Simulation summary

Calculations on an extra Au atom in hydrogenated amorphous silicon nitride (SiN:H) with 20% H (charge -1, Fermi level at mid-gap, mean over cells' lowest sites) with DD-PBE0 on r²SCAN geometries (remark: not checked against measurements; the glass is a bond-switching model) yield a solution energy (against a free Au atom) of -1.18 eV.

With RPBE on r²SCAN geometries, we obtain for an interstitial cadmium atom in RuSi in Pm$\bar{3}$m (remark: not checked against measurements; it pushes an atom of Si off its site) a solution energy (against bulk Cd) of 7.60 eV.

Calculations on amorphous SrTiO$_3$ with one added Zn atom (charge state q = +2, electron chemical potential at midgap, average over the cells' most stable sites) with r2SCAN meta-GGA (remark: not checked against measurements; a learned potential made the glass) yield a solution energy (against bulk Zn) of -0.92 eV and a solution energy (against a free Zn atom) of -2.40 eV.

With r²SCAN+rVV10, we obtain for one Cl2 molecule in GeSe$_2$ glass (site of lowest insertion energy in one supercell, nearest atom of the unperturbed glass 3.14 Å from its center, tightest contact Cl–Se 2.93 Å) (remark: not checked against measurements; a learned potential made the glass; for the intact gas, which may also react with the glass) a solution energy (from the free gas, negative if bound) of -0.67 eV and a zero-point correction to the solution energy of 0.02 eV.

Calculations on interstitial Na in TaN in P-62m with RPBE on r²SCAN geometries (remark: not checked against measurements; may not be converged with the cell's size) yield a solution energy (against bulk Na) of 9.69 eV.

With PBEsol on rescaled r²SCAN geometries, we obtain for an interstitial bromine atom in Al$_3$Ru$_2$ in I4/mmm (preferred site, Br with 2 Al and 4 Ru as neighbors, host Al displaced from regular lattice positions, HBr as Br source and H$_2$ as by-product) (remark: not checked against measurements; the small cell strains the interstitial, raising its energy) a solution energy (without zero-point energy) of 6.22 eV and a solution energy (with zero-point energy from r2SCAN) of 6.24 eV.

Calculations on interstitial Ni in low-density vitreous SiO$_2$ (charge state q = +2, electron chemical potential at midgap, average over the cells' most stable sites) with r²SCAN+rVV10 on r²SCAN geometries (remark: not checked against measurements; the glass is a bond-switching model) yield a solution energy (against bulk Ni) of 4.31 eV and a solution energy (against a free Ni atom) of -0.53 eV.

With RPBE on rescaled r²SCAN geometries, we obtain for the V_C–B complex in CHf in Fm$\bar{3}$m (B neighboring 6 Hf, incl. C vacancy formation, μ_B from B$_2$H$_6$ with H$_2$ as product, μ_C from pure C) (remark: not checked against measurements) a solution energy (without zero-point energy) of 1.39 eV and a solution energy (with zero-point energy from r2SCAN) of 1.07 eV.

With r2SCAN meta-GGA, we obtain for an interstitial lithium atom in MoN in Pnma (remark: not checked against measurements; the perfect host can distort, which makes this less sure) a solution energy (against bulk Li) of 2.44 eV.

With PBE0-D3(BJ) on r²SCAN+rVV10 geometries, we obtain for one H2 molecule in amorphous GeSe (at one cell's lowest site, centred 3.42 Å from the nearest atom of the undisturbed glass, closest contact H to Se 3.21 Å) (remark: not checked against measurements; a learned potential made the glass) a solution energy (from the free gas, negative if bound) of -0.17 eV.

Calculations on gallium on the tantalum site in N$_5$Ta$_4$ in I4/m (Δμ$_i$ ≤ 0 and vacancy E$_f$ ≥ 0 as the only bounds on the rich limits, no limits from other compounds) with optB86b-vdW on r²SCAN geometries (remark: not checked against measurements) yield a solution energy (Ta-rich, Ga from bulk Ga) of 3.28 eV and a solution energy (N-rich, Ga from bulk Ga) of 0.73 eV.

With PBEsol on r²SCAN geometries, we obtain for amorphous Al$_2$O$_3$ with one added Ta atom (charge state q = +3, electron chemical potential at midgap, average over the cells' most stable sites) (remark: not checked against measurements; a learned potential made the glass) a solution energy (against bulk Ta) of 1.23 eV and a solution energy (against a free Ta atom) of -7.70 eV.

Calculations on sp²-bonded amorphous BN with a single Sb interstitial (charge state q = -1, electron chemical potential at midgap, average over the cells' most stable sites) with HSE06 on r²SCAN geometries (remark: not checked against measurements; the glass is a bond-switching model; the guest binds to a flaw of the glass in some cells; an electronic state is unsure; the glass settled further in some cells) yield a solution energy (against a free Sb atom) of -0.98 eV.

With RPBE on r²SCAN geometries, we obtain for an interstitial chromium atom in NNb$_2$ in P$\bar{3}$1m (remark: not checked against measurements; it pushes an atom of N off its site) a solution energy (against bulk Cr) of 5.20 eV.

Calculations on Cl trapped at a vacancy of Ta in TaSi2 in P6222 (Cl next to 5 Si and 1 Ta, including the vacancy's formation, Cl taken from Cl2 gas, removed Ta referred to the pure element) with RPBE on rescaled r²SCAN geometries (remark: not checked against measurements) yield a solution energy (without zero-point energy) of 5.75 eV and a solution energy (with zero-point energy from r2SCAN) of 5.78 eV.

With PBEsol on r²SCAN geometries, we obtain for an extra Rh atom in amorphous GeS2 (charge -1, Fermi level at mid-gap, mean over cells' lowest sites) (remark: not checked against measurements; a learned potential made the glass; the guest binds to a flaw of the glass in some cells) a solution energy (against bulk Rh) of -0.47 eV and a solution energy (against a free Rh atom) of -7.14 eV.

Calculations on an interstitial iodine atom in NiSi in Pnma (minimum-energy configuration, I uptake from I2 gas) with PBEsol on rescaled r²SCAN geometries (remark: not checked against measurements; the lowest interstitial has a host atom off its site, which may take a high barrier to reach; the small cell strains the interstitial, raising its energy) yield a solution energy (without zero-point energy) of 6.23 eV and a solution energy (with zero-point energy from r2SCAN) of 6.25 eV.

Calculations on amorphous GeSe with one added Al atom (charge state q = +2, electron chemical potential at midgap, average over the cells' most stable sites) with DD-PBE0 on r²SCAN geometries (remark: not checked against measurements; a learned potential made the glass; charge or spin leaves the guest in some cells; an electronic state is unsure) yield a solution energy (against a free Al atom) of -3.72 eV.

With r2SCAN meta-GGA, we obtain for amorphous AlN with one added Ag atom (charge state q = +1, electron chemical potential at midgap, average over the cells' most stable sites) (remark: not checked against measurements; a learned potential made the glass; the glass settled further in some cells) a solution energy (against bulk Ag) of 2.01 eV and a solution energy (against a free Ag atom) of -0.86 eV.

With PBEsol on r²SCAN geometries, we obtain for Os on Mo's site in Mo3Si in Pm-3n (rich limits set by the pure elements or spontaneous vacancies, ignoring other compounds) (remark: not checked against measurements) a solution energy (Mo-rich, Os from bulk Os) of 0.94 eV and a solution energy (Si-rich, Os from bulk Os) of 0.44 eV.

Calculations on amorphous W$_{36}$Si$_{14}$N$_{50}$ with one added Pt atom (geometry-optimized from the largest cavities, site average) with r2SCAN meta-GGA (remark: not checked against measurements; a learned potential made the glass; the glass settled further at some sites) yield a solution energy (against bulk Pt) of 0.52 eV.

Calculations on amorphous Ta$_2$O$_5$ with one added Co atom (charge state q = +1, electron chemical potential at midgap, average over the cells' most stable sites) with r2SCAN meta-GGA (remark: not checked against measurements; a learned potential made the glass) yield a solution energy (against bulk Co) of 0.16 eV and a solution energy (against a free Co atom) of -4.47 eV.

With PBEsol on r²SCAN geometries, we obtain for Re on Si's site in NiSi2 in Fm-3m (rich limits set by the pure elements or spontaneous vacancies, ignoring other compounds) (remark: not checked against measurements) a solution energy (Ni-rich, Re from bulk Re) of 0.81 eV and a solution energy (Si-rich, Re from bulk Re) of 1.49 eV.

With RPBE on r²SCAN geometries, we obtain for tin on the nitrogen site in NW in Pm$\bar{3}$m (remark: not checked against measurements) a solution energy (against bulk Sn and N2) of 5.68 eV.